Calculated properties

We ran SevenNet-0 (machine-learned potential) on the (100) rutile germanium dioxide surface (6.7 Å thick film) and found that its surface energy is 0.78 J/m².
We ran MACE-MPA-0 (machine-learned potential) on the (11-20) WTaN2 surface (space group P3m1) (9.2 Å thick film) and found that its surface energy is 0.99 J/m².
When the (101) surface of CuO (space group P42/mmc) (7.7 Å film) is calculated with DFT-PBE, the surface energy is 0.59 J/m².
When the (100) ordered In0.2Al0.8Sb surface (space group Imm2) (8.9 Å thick film) is calculated with PET-OMat-S (machine-learned potential), the surface energy is 0.49 J/m².
We ran SevenNet-l3i5+D3(BJ) (machine-learned potential) on the (10-10) aluminum nitride surface (8.1 Å thick film) and found that its surface energy is 2.58 J/m².
When the (11-20) surface of Al2CS (space group R3m) (5.1 Å film) is calculated with MACE-MPA-0 (machine-learned potential), the surface energy is 0.74 J/m².
We ran DFT-PBEsol on the (001) surface of Nb5Te4 (space group I4/m) (7.3 Å film) and found that its surface energy is 1.25 J/m².
We ran DFT-PBE on the (100) surface of PdSe2 (space group Pa-3) (9.3 Å film) and found that its surface energy is 0.20 J/m².
When the (11-20) surface of GaAl2P3 (space group P3m1) (7.7 Å film) is calculated with WC (remark: doubtful: it includes the strain energy of another functional's geometry), the surface energy is 0.94 J/m².
When the (110) surface of rock-salt PbSe (space group Fm-3m) (13.1 Å film) is calculated with DFT-PBE (remark: doubtful: it includes the strain energy of another functional's geometry), the surface energy is 0.30 J/m².
When the (0001) D019 Mg0.25Cd0.75 surface (7.5 Å thick film) is calculated with DFT-PBE (remark: doubtful: it includes the strain energy of another functional's geometry), the surface energy is 0.36 J/m².
When the (010) ReW3 surface (space group Immm) (4.4 Å thick film) is calculated with DFT (LDA) (remark: doubtful: it includes the strain energy of another functional's geometry), the surface energy is 3.27 J/m².
When the (11-20) surface of MgSnSSe (space group R3m) (7.8 Å film) is calculated with PET-OMAD-S (machine-learned potential), the surface energy is 0.43 J/m².
We ran RPBE on the (11-20) wurtzite aluminum antimonide surface (space group P63mc) (10.9 Å thick film) (remark: doubtful: it includes the strain energy of another functional's geometry) and found that its surface energy is 0.40 J/m².
We ran DFT-PBE on the (110) c-boron nitride surface (12.8 Å thick film) and found that its surface energy is 2.77 J/m².
We ran PET-OMat-S (machine-learned potential) on the (110) gallium arsenide surface (22.0 Å thick film) and found that its surface energy is 0.54 J/m². Experiment gives it a surface energy of 0.73 J/m² (single crystal, (110) face, indentation bend fracture).
We ran DFT-PBEsol on the (0001) tin dioxide surface (space group P3121) (6.3 Å thick film) and found that its surface energy is 0.84 J/m².
We ran SevenNet-l3i5 (machine-learned potential) on the (001) calcium carbide surface (space group Cmcm) (7.1 Å thick film) and found that its surface energy is 0.53 J/m².
When the (100) surface of In2AlAs3 (space group Imm2) (8.4 Å film) is calculated with PBE+D3(BJ) (remark: doubtful: it includes the strain energy of another functional's geometry), the surface energy is 0.73 J/m².
When the (110) TiTaC2 surface (space group P4/mmm) (4.4 Å thick film) is calculated with MACE-MPA-0 (machine-learned potential), the surface energy is 2.15 J/m².
We ran DFT (LDA) on the (100) wurtzite-derived magnesium germanium nitride surface (8.3 Å thick film) (remark: doubtful: it includes the strain energy of another functional's geometry) and found that its surface energy is 1.90 J/m².
When the (111) fluorite-type cobalt disilicide surface (12.3 Å thick film) is calculated with PW91 (remark: doubtful: it includes the strain energy of another functional's geometry), the surface energy is 1.47 J/m².
When the (11-20) ordered Sn2.5Ge0.5C2 surface (space group R3m) (3.7 Å thick film) is calculated with PET-MAD-S 1.6 (machine-learned potential), the surface energy is 0.95 J/m².
When the (100) PbFCl-type SrFCl surface (10.4 Å thick film) is calculated with MACE-MPA-0 (machine-learned potential), the surface energy is 0.42 J/m².